Simulation summary

[DFT-r2SCAN] Ba3WO6 (tribarium tungstate) (R-3): mean atomic volume = 17.0 A^3/atom
[DFT-PBE] PaGdO4 (P4/mmm): computed Eg = 2.19 eV
[DFT-r2SCAN] Lu3RbO4F2 (P-3m1): mean atomic volume = 14.8 A^3/atom
[DFT-r2SCAN] ScMg4Au3 (Pbam): bulk modulus K = 76 GPa
[DFT-r2SCAN] PtPdTeO6 (P312): net spin moment = 0.00 Bohr magnetons per atom
[PBEsol+DMFT at 600 K with a fixed double counting] CoNiS4 (P2/m), double counting: fixed, kelvin: 600: share of the density of states projected onto magnetic ions at the poorer gap edge in dynamical mean-field theory (0 if there is no gap or a wide band sets it) = 0.0 %
[DFT-PBE] lutetium cobalt oxide perovskite: net spin moment = 0.00 Bohr magnetons per atom
[DFT-r2SCAN] Gd2AsTe (I41/amd): bulk modulus K = 69 GPa
[HSEsol] GaCuGeS4 (I-4): mean atomic volume = 20.0 A^3/atom
[DFT-r2SCAN] Co7Gd3B2 (R-3m): D_calc = 9.51 g/cm^3, energy relative to competing phases = 64 meV atom⁻¹, cohesive energy per atom = 4.98 eV atom⁻¹, DOS at the Fermi level = 0.91 per eV per atom
[DFT-r2SCAN] Na2LiAlB2O6 (P-3m1): net spin moment = 0.00 Bohr magnetons per atom
[r²SCAN+rVV10] PtK4Se5 (Pmma), non-spin-polarized: mean atomic volume = 27.4 A^3/atom